Simulation summary

| Compound | Symmetry | Case | Theory | Result |
|---|---|---|---|---|
| copper selenophosphate(110) slab | I-42m | outermost layer Se, subsurface 2 Cu, from the bulk band edges | r2SCAN meta-GGA | conduction band minimum below the vacuum level 5.27 eV |
| AuCaSb(10-10) slab | P63mc | outermost layer AuSb, subsurface 2 Ca | r2SCAN meta-GGA | displacement of surface gold atoms away from the middle of the slab -0.33 Å; displacement of surface antimony atoms away from the middle of the slab 0.12 Å |
| PaSbS4 | C2/m | - | r2SCAN+rVV10 | monolayer ionization potential 6.32 eV; electron affinity (EA) of a single layer 4.99 eV; layer thickness d (between outermost atomic centres) 2.80 Å; lattice strain on going from bulk to free-standing monolayer 0.0 %; interlayer spacing in the crystal 5.77 Å; shortest interlayer contact distance d_min 3.71 Å |
| Fe2B7 | Pbam | (100) surface, ending in Fe over 3 B | r2SCAN meta-GGA | isotropic surface stress f (tensile positive) 5.3 N/m |
| PdMnGe | P-62m | neutral manganese vacancy, at the Mn-rich extreme | r2SCAN meta-GGA | defect formation enthalpy ΔH_f 1.04 eV |
| barium titanate(010) slab | C2221 | outermost layer 2 O, subsurface Ba2Ti2O2 | r2SCAN meta-GGA | surface energy 1.27 J m-2 |
| FeMnB2(100) slab | P21/m | outermost layer MnB, subsurface FeB | r2SCAN meta-GGA | work function 4.52 eV |
| La3CS2 | Fddd | (001) surface, ending in half a plane of La2S2 over S, C, 2 La, 2 La, C, S and La2S2 | r2SCAN meta-GGA | work function 2.42 eV |